formula	space group	method	theoretical density [g/cc]	energy above the lowest-energy combination of other phases [meV/atom]	cohesive energy [eV/atom]	DOS at the Fermi level [per eV per atom]
CaNi₃Se₄	Imm2	r2SCAN meta-GGA	5.91	52	4.06	0.07
Cu3InO6	R-3	r2SCAN meta-GGA	6.01	238	3.81	0.19